{"formula": "ordered Sn0.75Ge0.25Te", "sg": "#13", "case": "uniaxially strained by -1.5% along [001]", "xc": "mBJ", "calculated VBM–CBM gap [eV]": 0.20}
{"formula": "Sr2CaGa2P4", "sg": "#1", "case": "uniaxially strained by +0.5% along [100]", "xc": "HSE", "calculated lowest direct band-gap energy E_dir [eV]": 1.882}
{"formula": "HfSiO4", "sg": "Cmmm", "case": "+1.2% biaxial strain in the (010) plane", "xc": "HSE", "d_max from Hf to its first coordination shell [Å]": 2.087, "out-of-plane strain ε⊥ for the (010) orientation [%]": -0.180}
{"formula": "MnNi5Fe2", "sg": "#139", "case": "under biaxial strain of -2% in the (001) plane", "xc": "GGA-PBEsol", "atomic volume [Å^3/atom]": 10.6}
{"formula": "Ba2TaO4", "sg": "I4/mmm", "case": "+0.8% uniaxial strain along [001]", "xc": "HSE", "atomic volume [Å^3/atom]": 16.0}
{"formula": "Sn2BiSbSe2S3", "sg": "#8", "xc": "SG4", "reflectivity R(λ = 589 nm) [%]": 55.12, "n at 589 nm": 4.024, "589 nm extinction coefficient": 3.260, "n at 193 nm": 1.115, "193 nm extinction coefficient": 1.625}
{"formula": "Al5B2P5As2", "sg": "#44", "xc": "BLYP", "electron effective mass [m₀]": 0.43}
{"formula": "TiPtO4", "sg": "#10", "xc": "GGA-PBEsol", "lattice parameter along the a axis [Å]": 4.550, "b-axis lattice constant [Å]": 3.061, "cell length c [Å]": 4.567, "density [g cm⁻³]": 8.014, "average nearest-neighbour interatomic distance [Å]": 1.966}
{"formula": "Sr2MgGa2As4", "sg": "#12", "xc": "HSE", "remark": "doubtful", "calculated VBM–CBM gap [eV]": 0.26}
{"formula": "InAl3AsSb3", "sg": "#156", "xc": "PET-OMat-S (machine-learned potential)", "remark": "without LO-TO splitting", "highest Γ-point phonon frequency [cm⁻¹]": 337}
{"formula": "MgGa2SnO6", "sg": "#146", "xc": "r²SCAN", "lattice parameter along the a axis [Å]": 5.126, "cell length c [Å]": 13.77, "density [g cm⁻³]": 6.017, "average nearest-neighbour interatomic distance [Å]": 1.954}
{"formula": "TaS2", "sg": "#166", "case": "uniaxially strained by +2.4% along [11-20]", "xc": "r2SCAN+D3(BJ)", "electronic DOS in a window of about ±0.2 eV centered on the Fermi energy [states/eV per atom]": 0.527, "strain energy Es [meV per atom]": 5.129, "uniaxial tensile stress (negative in compression) [GPa]": 3.525}
{"formula": "Fe10SnGe", "sg": "C2/m", "case": "on the lattice of Fe10SnPb", "xc": "r²SCAN", "net magnetization [μ_B/atom]": 2.24}
{"formula": "Zr3TiSb2As2", "sg": "#187", "xc": "GGA-PBEsol", "atomic volume [Å^3/atom]": 20.9}
{"formula": "PbN3I", "sg": "P21/m", "xc": "LDA", "calculated lowest direct band-gap energy E_dir [eV]": 2.275}
{"formula": "Ba6Pt5O15", "sg": "R32", "xc": "r²SCAN", "atomic volume [Å^3/atom]": 15.7}